We ran LDA on Sc2O2Se in I4/mmm and found that its heat of formation is -3.20 eV/atom.

When Ir2CoSi6 in P-3m1, trigonal (-2% uniaxial strain along [1-100]) is calculated with PBE (remark: doubtful: the cell may not be fully relaxed), the d_min(Si–first shell) is 2.289 angstrom.

When an ultrathin sheet of GeSb2S2Te2 is calculated with r2SCAN, the computed E_g^dir is 1.064 eV.

We ran PET-OMAD-S (machine-learned potential) on InGaAsSb in Pmm2 (at 2 GPa) and found that its V/N is 22.1 Å³ per atom.

We ran vdW-DF-C09 on YCo5 in P6/mmm (-1.5% biaxial strain in the (0001) plane) and found that its computed energy gap is 0.00 eV.

When vacancy-ordered double perovskite rubidium hexachlorotellurate is calculated with PBE, the hole conductivity effective mass (directional harmonic mean) is 2.379 m_0.

As measured, In2O3 (Ia-3) has an electronic permittivity of 3.95 and a refractive index of 2.043 (single crystal, at 800 nm). When corundum-type In2O3 in R-3c is calculated with r²SCAN+D3(BJ), the minimum optical phonon frequency ω_min at the Γ point (imaginary modes negative) is 128.9 1/cm, the ε_∞ (isotropic average) is 4.444 and the static refractive index n(0) averaged over directions is 2.108.

When an ultrathin sheet of PtWS4 is calculated with PBE, the density of electronic states g(E) within roughly 0.2 eV on either side of the Fermi level is 0.484 states/eV per atom.